Computed values

| formula | symmetry | method | volume [Å³ per atom] |
|---|---|---|---|
| aluminum tungsten oxide (AlWO5) | P4/nmm | r2SCAN+rVV10 | 12.6 |
| zinc gold oxide (Zn2Au2O3) | P2/c | r²SCAN | 13.3 |